Computed values

We ran TASK on interstitial O near the interface of HfO2/SiO2 on Si(001) (model 2) (3.2 Å into the amorphous HfO2 from interface 3, the second interface of SiO2 with HfO2, bonded to 1 Hf + 1 Si at charge -2) (remark: one site in one model; shallow levels aren't counted; includes a wider rearrangement of the stack; the defect moves or rebonds away from this site) and found that its charge state of lowest formation energy over the whole Si band gap is -2 e.
When Si_C-F_C in 4H-silicon carbide (P6_3mc, hexagonal) (4H polytype, charge 0, spin 1/2, on the quasi-cubic site of C and the quasi-cubic site of C, about C1 symmetry, nucleus: C with 4 Si at 1.86 to 1.91 Å, 4.98 Å from the atom with the most spin) is calculated with DD-PBE0 on HSE06 geometries, the ¹³C Fermi contact term a is 31.1 MHz, the axial component b of the carbon-13 hyperfine tensor (A∥ = a + 2b) is 4.84 MHz and the spin density integrated over the atom's Voronoi cell is 0.044 electrons.